Computed values

The (11-20) surface of B3P2As (space group P3m1) (4.9 Å film) was studied in DFT-PBEsol, where its surface energy equals 1.98 J/m2.
RbCrCl3 (space group C2/c) was studied in DFT-PBEsol (remark: not the ground state), where its largest spin moment on one atom equals 3.467 μB.
triclinic CuRb2Se4Ta (space group No. 2) was studied in DSH, where its calculated widest gap near the Fermi level equals 3.767 eV and its calculated gap between filled and empty levels equals 3.767 eV.
A (100) slab of monoclinic AlB5N6 (space group No. 5) (7.9 Å film) was studied in HISS, where its calculated band gap equals 4.29 eV.
Within DFT-PBEsol, a (110) slab of cubic CoGaSc2 (space group No. 225) (9.0 Å film) (remark: not the ground state) is found to have a surface energy of 1.34 J/m2.
Within DFT-PBEsol, a (10-11) slab of rhombohedral Pt3Te2 (space group No. 155) (14.1 Å film) is found to have a surface energy of 0.71 J/m2.
Within DFT-PBEsol, a (100) slab of tetragonal Ge2Lu2Mg (space group No. 127) (14.1 Å film) is found to have a surface energy of 1.55 J/m2.
Within DFT-HSE06, triclinic In7S8Zr (space group No. 1) (middle pair) (remark: doubtful: it includes the strain energy of another functional's geometry) is found to have an interaction energy of the pair (negative for attraction) of -1.411 eV.
Within DFT-PBEsol, KCo2Se2 (space group I4/mmm) is found to have a net moment of 0.35 μB/atom.
Within PBEsol+D3(BJ), a (010) slab of orthorhombic O2Sr (space group No. 71) (10.9 Å film) is found to have a calculated band gap of 1.39 eV.
Mg2PbS3 (space group P-3m1) was studied in DFT-PBEsol, where its mean electron mass equals 0.37 m_e.
Co5IrPd6 (space group Cm) (far pair) was studied in BEEF-vdW, where its density of states within about 0.4 eV of the Fermi level equals 1.127 states/eV per atom, its spin polarisation near the Fermi level equals -50.18 %, its net spin moment of the cell equals 23.89 μB and its largest spin moment on one atom equals 2.007 μB.